Compound, Symmetry, System, Method, Remark, Formation energy with Fermi level at valence band top (charge +2) [eV]
zinc blende BP, F-43m, "Mo at an interstitial site (Mo_i), in the growth that favours it most, with chemical potentials relative to the elements of -0.75 eV for Mo", r²SCAN with HSE06 band edges, a lower state may be missing; an unsure finite-size correction; not checked against measurements, 5.87